Calculated properties

Mg$_2$MoN$_4$Zr (P2/m, #10) was studied in MS-PBEl, where its density of states N(E) averaged over approximately E$_F$ ± 0.2 eV equals 0.400 states/eV per atom.
Within PBEsol, DyNiRu (Imma, #74) (-2.4% isotropic strain within the (100) plane) (remark: doubtful: the cells may be in different spin or electronic states, so their differences needn't come from the stated change) is found to have a density of states N(E) averaged over approximately E$_F$ ± 0.2 eV of 2.753 states/eV per atom, a spin polarization near the Fermi level of -71.89 %, a max. atomic spin moment m$_s$ of 4.717 Bohr magnetons and an energy difference ΔE with respect to the unstrained lattice of 15.53 meV per atom.
Ge$_3$SiSn$_4$ (Pmm2, #25) was studied in HSE06, where its density of states N(E) averaged over approximately E$_F$ ± 0.2 eV equals 0.022 states/eV per atom.
GdPd$_2$Si$_2$ (I4/mmm, #139) (ε = -4.5% along [001], all other strain components zero) was studied in PBEsol+U, where its density of states N(E) averaged over approximately E$_F$ ± 0.2 eV equals 0.433 states/eV per atom, its spin polarization near the Fermi level equals -6.18 % and its max. atomic spin moment m$_s$ equals 6.902 Bohr magnetons.
Within LDA, AlMo$_2$Ti$_3$ (P4/mmm, #123) is found to have a density of states N(E) averaged over approximately E$_F$ ± 0.2 eV of 1.045 states/eV per atom.
Within PBEsol, AgCoCuSn (Pmmm, #47) (strained +4.5% in shear between [010] and [100]) is found to have a density of states N(E) averaged over approximately E$_F$ ± 0.2 eV of 0.641 states/eV per atom, an average Fermi velocity of 3.642 10⁵ m/s, an energy difference ΔE with respect to the unstrained lattice of 8.438 meV per atom and a tangential stress of 4.186 GPa.
Within PBEsol, PoTeZr (P6$_3$mc, #186) is found to have a density of states N(E) averaged over approximately E$_F$ ± 0.2 eV of 0.359 states/eV per atom.
Cu$_4$IrPt$_5$ (P4/mmm, #123) was studied in r²SCAN, where its density of states N(E) averaged over approximately E$_F$ ± 0.2 eV equals 0.940 states/eV per atom, its Voigt–Reuss–Hill shear modulus equals 76.89 GPa, its Young's modulus (Voigt–Reuss–Hill average) equals 207.6 GPa, its single-crystal elastic constant C11 equals 364.1 GPa, its single-crystal elastic constant C12 equals 164.0 GPa and its single-crystal elastic constant C13 equals 195.4 GPa.
Within LDA, GaCoF6 (R-3) (remark: doubtful: the average over energy may be far from the value at the Fermi level itself, and can even change the other way) is found to have a density of states N(E) averaged over approximately E$_F$ ± 0.2 eV of 0.905 states/eV per atom.
Mo$_3$NbTa$_2$ (R$\bar{3}$m, #166) (at the lattice parameters of Hf$_2$NbMo$_3$) was studied in r²SCAN, where its density of states N(E) averaged over approximately E$_F$ ± 0.2 eV equals 0.636 states/eV per atom, its Voigt–Reuss–Hill shear modulus equals 64.16 GPa, its Young's modulus (Voigt–Reuss–Hill average) equals 172.2 GPa, its single-crystal elastic constant C11 equals 277.8 GPa, its single-crystal elastic constant C12 equals 148.4 GPa and its single-crystal elastic constant C13 equals 127.4 GPa.
BaPb (P$\bar{1}$, #2) (at the lattice parameters of BaGa) was studied in PBEsol, where its density of states N(E) averaged over approximately E$_F$ ± 0.2 eV equals 0.493 states/eV per atom.
Within HSE06, InLu$_5$Ru$_4$ (P4/mmm, #123) is found to have a density of states N(E) averaged over approximately E$_F$ ± 0.2 eV of 0.436 states/eV per atom, a Voigt–Reuss–Hill shear modulus of 56.72 GPa, a Young's modulus (Voigt–Reuss–Hill average) of 144.2 GPa, a single-crystal elastic constant C11 of 217.6 GPa, a single-crystal elastic constant C12 of 58.35 GPa and a single-crystal elastic constant C13 of 65.94 GPa.